{"compound": "CdZnSSe(11-20) surface", "space_group": "P3m1, trigonal", "system": "film thickness 6.1 Å", "method": "HSE06@PBE", "ionization potential (IP) [eV]": 6.58}
{"compound": "CdHgSSe(11-20) surface", "space_group": "P3m1, trigonal", "system": "film thickness 6.4 Å", "method": "DFT (PBEsol)", "E_vac − E_CBM [eV]": 4.31}
{"compound": "CaBi2", "system": "(001) film, about 9 Å thick, with Sr for the outermost Ca", "method": "vdW-DF-cx", "work function [eV]": 3.28}
{"compound": "wurtzite ZnO", "space_group": "P6_3mc, hexagonal", "method": "GLLB-SC", "calculated band-gap energy [eV]": 2.25, "measured": "band gap 3.37 eV (wurtzite)"}
{"compound": "Fe5Co4Ni", "space_group": "P4/mmm, tetragonal", "method": "DFT-LDA", "density of states within about 0.4 eV of the Fermi energy [states/eV per atom]": 1.071, "degree of spin polarisation around E_F [%]": -58.97, "maximum site-projected spin moment [μB]": 2.624}
{"compound": "ordered In0.875Al0.125N", "space_group": "P-42m, tetragonal", "system": "neutral H interstitial, 32-site supercell", "method": "PBEsol+D3(BJ)", "calculated E_gap (HOMO-LUMO) [eV]": 0.000}
{"compound": "In4AlGa3S2Se6", "space_group": "P3m1, trigonal", "method": "revPBE+D3(BJ)", "remark": "doubtful: it includes the strain energy of another functional's geometry", "heat of formation [eV atom⁻¹]": -0.52}
{"compound": "1T-HfSe2", "space_group": "P-3m1", "system": "sheet, 2 layers", "method": "DFT-LDA", "ionization potential (IP) [eV]": 5.54}
{"compound": "tetragonal MoSi2(001) surface", "system": "film thickness 7.8 Å", "method": "rVV10", "remark": "doubtful: it includes the strain energy of another functional's geometry", "surface energy γ [J/m^2]": 2.37}
{"compound": "TiMo3N4", "space_group": "P-6m2, hexagonal", "method": "DFT (PBE)", "density of states within about 0.4 eV of the Fermi energy [states/eV per atom]": 0.444}
{"compound": "TiV3O8", "space_group": "P2/m, monoclinic", "system": "Sc on the vanadium site (site 2 of 2), 8.33% Sc doping", "method": "DFT (PBEsol)", "a-axis lattice constant [angstrom]": 4.560, "lattice parameter b [angstrom]": 2.865, "c lattice constant [angstrom]": 9.136, "avg. dopant–NN distance (6 neighbors) [angstrom]": 2.064, "relative variation of the volume per atom [%]": 1.335}
{"compound": "LaPd2Sb2(100) surface", "space_group": "P4/nmm, tetragonal", "system": "film thickness 9.4 Å", "method": "r²SCAN+rVV10", "remark": "doubtful: it includes the strain energy of another functional's geometry", "surface energy γ [J/m^2]": 1.00}